Computed values

- bare amorphous InGaZnO4, C atom (bonded to 3 H and C; C-C 1.53 Å; 0.3 Å below the adsorbate-free surface's top heavy atom) of intact adsorbed GaEt3, coverage 0.86 per nm²: HSE06 ΔSCF on r2SCAN+rVV10 geometries (remark: not checked against measurements; one small patch, and a learned potential made the glass; partly dissociated, with a bond stretched by over 18%; at best metastable, as a reacted form is lower) ΔE<sub>B</sub>(C 1s) relative to C bound to 3 H and C in the free Ga(C2H5)3 molecule 0.01 eV
- the reaction CH2N* → CH2* + N* on Al/Sc-terminated Al3Sc(111): rev-vdW-DF2 (remark: this method missed its lab check) activation energy (E<sub>a</sub>) relative to the adsorbed reactant state 1.14 eV
- fourth transition state in the aqueous cleavage of the In-As bond of In(OH)2(H2O)-AsH2 (a cluster model of InAs) by HF2⁻, 3 further explicit waters, etchant at 1 mol/L, a path on which the metal first binds the new group; at this point: In-As breaks: ωB97M-V/SMD//B3LYP-D4 WBI(In–As_leaving) 0.08, IAO charge on the central In atom 1.64 e, leaving As atom charge (IAO) 0.13 e
- reaction of adsorbed cyclo[C(CH<sub>2</sub>CH<sub>3</sub>)(O)CCHCHCH] with adsorbed O to adsorbed cyclo[C(CH<sub>2</sub>CH<sub>3</sub>)(O)CCCHCH] and OH on Ru(10-15): RPBE//rev-vdW-DF2 (remark: not checked against measurements) surface reaction energy ΔE, each adsorbate in its own cell 0.08 eV
- α-quartz silica, Pd<sub>Si</sub>, net spin 1 μB at charge -1 and 0 μB at charge -2, in a metastable form at charge -1: r2SCAN + one-dimensional multiphonon theory with HSE06 coupling (remark: a lower state was found; other routes probably dominate; the repulsion is overstated; such values missed their lab check badly, and real capture can be far faster) σ<sub>n</sub>(T = 300 K) for direct multiphonon capture of an electron at a defect of charge -1 1.2e-23 cm²
- amorphous multicomponent oxide with In, Ga and Zn cations in a mole ratio of 1:1:2, O atom (bonded to 4 In; 3.84 Å from the defect) at interstitial H (charge +1; as a hydroxyl; nearest metals Ga at 2.4 Å, Zn at 2.6 Å, Zn at 2.8 Å, Ga at 2.8 Å and In at 3.0 Å): LAK on r2SCAN geometries (remark: such values missed their lab check; a learned potential made the glass) ¹⁷O C_Q 4.13 MHz
- a-SiO<sub>2</sub>-coated MoS<sub>2</sub> monolayer, O atom (bonded to 2 Si at 1.62 to 1.63 Å with an angle of 132°; 7.5 Å into the amorphous SiO2 from the interface) in a stack: PBEsol ΔSCF on HSE06+D3(BJ) geometries (remark: atoms' shifts narrowly missed their lab check; one small model of the interface) O 1s core-electron binding energy shift (ΔCEBE), with the a-SiO<sub>2</sub> interior average set to zero 0.11 eV, O 1s BE shift due to initial-state effects, relative to the average BE inside the a-SiO<sub>2</sub> layer 0.12 eV, final-state part of the O 1s CLS (vs. a-SiO<sub>2</sub> interior mean) -0.01 eV
- amorphous HfO2 with 6.7 OH per nm², reaction O-H* + HfCp(NMe2)3 → O-Hf(C5H5)(NMe2)2* + HNMe2 (HfCp(NMe2)3 = (cyclopentadienyl)tris(dimethylamido)hafnium) at a full inhibitor layer of trimethoxy(propyl)silane (bound by Si(nPr)(OMe)3 + H* → SiC5H13O2* + CH4O; 2.5 per nm²), less one molecule per cell,, 1.19 nm² cell, gas at 10 Pa: transition-state theory on ωB97M-V//r2SCAN+rVV10 (remark: not checked against measurements; one patch of a glass that a learned potential made; with estimated vibrations) Arrhenius parameter E<sub>a</sub> for the rate constant from the adsorbed state at 250 °C 1.52 eV, log k (base 10, k in s⁻¹) for the surface reaction from the adsorbed state at 250 °C -4.6, log k<sub>b</sub> (base 10, backward reaction, s⁻¹) at 250 °C 7.9, log10 of the reactive sticking probability at 250 °C -13.4
- amorphous organosilicate dielectric (SiCOH) averaging 0.33 methyl groups per silicon atom (simulated as Si<sub>30</sub>C<sub>10</sub>O<sub>55</sub>H<sub>30</sub>), reaction Si-O + H2O → Si-OH + H-O of one molecule with one Si-O bond, at one 1.64 Å bond picked for a low transition state, with the attacked Si bonded to 3 O and 1 C, and the leaving O to 2 Si at an angle of 124° to the bond: rev-vdW-DF2 on r2SCAN+rVV10 geometries (remark: not checked against measurements; the glass is a bond-switching model) initial-state energy (molecule next to the bond) referenced to the free gas and the bare glass -0.45 eV
- loss of one Cl atom from adsorbed SiH<sub>3</sub>Cl to the Cu(111) surface, leaving SiH<sub>3</sub>* and Cl*: optB88-vdW//rev-vdW-DF2 (remark: not checked against measurements) surface reaction energy ΔE, each adsorbate in its own cell -0.54 eV
- bare m-ZrO<sub>2</sub>(-111) surface, surface Zr atom (bonded to 7 O, and to F of the adsorbate; 1.4 Å below the adsorbate-free surface's top heavy atom) beside reacted hexafluorobutadiene (split into C4F4 (on O and Zr) and 2 × F (on Zr)), coverage 0.75 per nm²: r2SCAN+rVV10 (remark: other products may be lower) minimum Zr–O bond length 1.97 Å, length of the longest zirconium–oxygen bond 2.38 Å, surface–adsorbate Zr–F bond length 2.46 Å
- O adatom on the Mo(110) surface with an initial CH<sub>2</sub>CHCH<sub>2</sub> areal density of 1.8 nm⁻², 1.12 nm² cell: r2SCAN+rVV10//rev-vdW-DF2 (remark: the same calculation in rev-vdW-DF2 missed its lab check on clean surfaces) formation energy with H<sub>2</sub>O(g) and H<sub>2</sub>(g) as reference states -2.08 eV, shift in adsorption energy vs. the clean surface (positive if weaker) -0.16 eV
- W(110) whose terrace holds 3.5 F atoms per nm², etch step *WO + *F → WOF(g) (the W is an adatom, and takes F from the terrace), 1.13 nm² cell: RPBE//r2SCAN+rVV10 (remark: not checked against measurements; the open-shell product is less sure) ΔE<sub>r</sub> for forming the separated products 4.14 eV, E<sub>des</sub>(product) 5.06 eV
- NH<sub>3</sub>* → NH<sub>2</sub>* + H* on C49 TiSi<sub>2</sub>(021) (Si-terminated, a < c < b setting): r2SCAN+rVV10//rev-vdW-DF2 (remark: the same calculation in rev-vdW-DF2 missed its lab check) activation energy (E<sub>a</sub>) relative to the adsorbed reactant state 0.53 eV, apparent activation energy relative to the gas-phase reactant -0.28 eV
- glassy GeS<sub>2</sub>, reaction Ge-S + H2O → Ge-OH + H-S of one molecule with one Ge-S bond, at one 2.26 Å bond picked as typical, with the attacked Ge bonded to 4 S, and the leaving S to 2 Ge at an angle of 82° to the bond: r2SCAN+rVV10 (remark: this method missed its lab check on reaction energies; a learned potential made the glass) reaction Gibbs energy at 25 °C and 1 bar partial pressure of each gas 0.54 eV, reaction Gibbs energy at 400 °C and 1 bar partial pressure of each gas 1.13 eV, reaction Gibbs energy at 900 °C and 1 bar partial pressure of each gas 1.86 eV
- clean Rh(111), surface Rh atom (bonded to 9 Rh, and to N of the adsorbate; 0.2 Å above the adsorbate-free surface's top heavy atom; one of 2 alike) beside the adsorbed product of the step Hf(NMe2)4 → Hf(NMe2)3* + NMe2*, coverage 1.01 per nm²: r2SCAN+rVV10 (remark: the product may have lower forms) Rh-Rh bond length (min) 2.60 Å, longest Rh–Rh bond length 2.81 Å, surface–adsorbate Rh–N bond length 2.16 Å
- the gas-phase dissociation PH2(OSiMe3)⁺ → PH2 + OSiMe3⁺ (rearranged): ωB97M-V//ωB97X-D3(BJ) (remark: not checked against measurements) ΔE<sub>diss</sub>(0 K) 1.58 eV
- osbornite (titanium nitride), V<sub>Ti</sub>–Zr<sub>Ti</sub> center, in the lowest form on its migration path: RPBE (remark: not checked against measurements) V<sub>rel</sub> 2.7 Å^3
- cubic diamond (carbon), H<sub>i</sub>, charge +1, C1 but nearly C2 symmetry, local vibrational mode: the highest of 2, an asymmetric C-H-C stretch: HSE06 at r2SCAN's lattice (remark: rough, as the stretch pulls hard on its neighbours) ω<sub>harm</sub> (96-site cell, 1 k-point) 2868 cm-1
- H-terminated Ge(100)-(2×1) (one H per dimer atom), band of the torsion of CH3 bonded to N (mixed with the skeletal bend at Hf bonded to Ge and three N; 3 modes per cell) at the reacting site after the step Ge-H* + Hf(NMe2)4 → Ge-Hf(NMe2)3* + HNMe2, 1.3 nm² cell: r2SCAN+rVV10 (remark: not checked against measurements; this method's intensities are noisy on Si and Ge, and weak ones by twofold or more; the product may have lower forms) I<sub>IR</sub> per cell (E ⊥ surface) 16 km/mol
- a-Al<sub>2</sub>O<sub>3</sub> with an OH site density of 7.2 sites/nm², reaction O-H* + SiH3(nBu) → O-SiH2(nBu)* + H2 (SiH3(nBu) = butylsilane), 1.11 nm² cell, gas at 10 Pa: transition-state theory on ωB97M-V//r2SCAN+rVV10 (remark: r2SCAN+rVV10 missed its lab check on sticking probabilities; a higher saddle may lie on the way; one patch of a glass that a learned potential made; the slab has a lower form) log k<sub>b</sub> (base 10, backward reaction, s⁻¹) at 250 °C -4.3, log10 of the reactive sticking probability at 250 °C -8.8
- diamond (Fd-3m structure) in which nitrogen substitutes for 0.781% of the carbon atoms (1.4×10²¹ impurities per cubic centimeter), periodic array of neutral dopants, at the undoped r2SCAN lattice, site symmetry 3m, no spin-orbit coupling: LAK on r2SCAN geometries (remark: not checked against measurements; other states lie between the host-like edges) computed change in the gap between the host-like VBM and CBM on doping -0.060 eV
- aqueous-phase Si–N bond breaking by HF in silicon nitride modeled by the Si(NH<sub>2</sub>)<sub>3</sub>-NHSiF<sub>3</sub> cluster, 3 further explicit waters, etchant at 1 mol/L, associative path: LC-ωPBE-D3(BJ)/SMD//B3LYP-D4 (remark: this method missed its lab check; the change with temperature is unreliable; probably overstates the barrier, as another protonated group would leave first; ωB97M-V's Si-N barriers are far below those from measured etch rates) log10 of the Eyring rate constant per bond (s⁻¹) at 80 °C and 1 M etchant -0.4
- diamond cubic silicon, S<sub>Si</sub>, net spin 0 μB at charge +2 and 1 μB at charge +1: DD-r2SCAN (remark: such values missed their lab check) full width at half maximum of the emission band at 0 K for electron capture at charge +2 0.08 eV, 0 K emission peak width (FWHM) for capture of a VBM hole by the +1 charge state 0.08 eV
- clean Si<sub>0.5</sub>Ge<sub>0.5</sub>(001) 2x1, reaction BH3(g) → BH2* + H* (dissociative adsorption) at the two atoms of one dimer (bare Si and bare Si), 2.46 nm² cell: r2SCAN+rVV10 (remark: one random arrangement of the alloy) ZPE shift of the forward reaction barrier, from the adsorbed state -0.05 eV, difference in zero-point energy between the transition state and the separated reactants 0.05 eV, zero-point vibrational energy (ZPVE) correction to the adsorption energy of the reactant before it reacts 0.10 eV, difference in zero-point energy between the product and the separated reactants (product minus reactants) 0.07 eV
- an isolated pair of neutral O and Ga atoms, lowest electronic state found, relative to the separate atoms: scalar-relativistic r2SCAN (remark: not checked against measurements) interatomic potential at 0.9 Å 55.34 eV, interatomic potential at 1 Å 30.73 eV, interatomic potential at 1.1 Å 15.42 eV, interatomic potential at 1.2 Å 6.164 eV, interatomic potential at 1.3 Å 0.772 eV, interatomic potential at 1.4 Å -2.212 eV
- isolated Ru atom dissolved interstitially in an amorphous Si-rich SiN:H dielectric (H atomic fraction 13%), mean over cells' lowest sites: r2SCAN+rVV10 on r2SCAN geometries (remark: not checked against measurements; the glass is a bond-switching model) trap level E<sub>t</sub> − E<sub>v</sub> (2+/+) 0.05 eV, trap level E<sub>t</sub> − E<sub>v</sub> (+/0) 0.25 eV, trap level E<sub>t</sub> − E<sub>v</sub> (0/−) 2.29 eV
- platinum (space group #225), unsupported 1.18-nm-thick nanosheet with (100) faces, made, 6 atomic layers, 300 K, current along [011], by projection on atomic spheres: PBEsol relative contribution of atomic layer 1 from the top to the ballistic conductance 15.9 %, relative contribution of atomic layer 2 from the top to the ballistic conductance 17.2 %, relative contribution of atomic layer 3 from the top to the ballistic conductance 16.9 %
- aqueous-phase hydrolysis of the Sn-O linkage by water in the Sn(OH)<sub>3</sub>-OSn(OH)<sub>3</sub> cluster representing SnO<sub>2</sub>, 2 further explicit waters, in pure water, hydrolysis: r2SCAN-D4/SMD//B3LYP-D4 (remark: this method missed its lab check; the change with temperature is unreliable; rough, as its top isn't a saddle; the metal has fewer neighbors than in many solids, so may react far more easily than its film; the metal may hold too few waters; ωB97M-V's barriers on metals are below measured ones; forms with a further bridge, which can be much lower, were left out) log10 of the Eyring rate constant per bond (s⁻¹) in pure water at 80 °C 6.7, log10 of the Eyring rate constant per bond (s⁻¹) in pure water at 160 °C 7.7
- 4H-silicon carbide, V<sub>Si</sub>–O<sub>C</sub> center, on the hexagonal site of C and the quasi-cubic site of Si, net spin 1 μB at charge -1 and 0 μB at charge -2: HISS (remark: such values missed their lab check) E<sub>rel</sub> (q = -1, from the q = -2 geometry) 0.46 eV, Huang–Rhys factor on the q = -1 potential energy surface, starting from the q = -2 structure 6.0, effective phonon frequency ħΩ for charge state -1 in the -1/-2 configuration coordinate diagram 69 meV, E<sub>rel</sub> (q = -2, from the q = -1 geometry) 0.47 eV, Huang–Rhys factor on the q = -2 potential energy surface, starting from the q = -1 structure 6.0, effective phonon frequency ħΩ for charge state -2 in the -1/-2 configuration coordinate diagram 73 meV
- the gas-phase dissociation Mo(CO)2(PH3) → Mo(CO)2 + PH3: PBE0-D3(BJ)//ωB97X-D3(BJ) (remark: not checked against measurements; a ground state's spin is unsure) dissociation energy at 0 K 1.95 eV
- wurtzite Al0.67Sc0.33N with Ca on 6.25% of the cation sites and compensating vacancies on 2.08% of the N sites, stress-free, one quasi-random Al29Sc16Ca3N47 cell, uniform polarization reversal through the layered hexagonal structure: r2SCAN+rVV10 (remark: not checked against measurements) ferroelectric switching barrier 71.8 meV per formula unit, energy difference between the reversed and initial states at fixed dopant positions 25.2 meV per formula unit, half of the polarisation reversal 2P_s along the c-axis 93.5 μC cm⁻²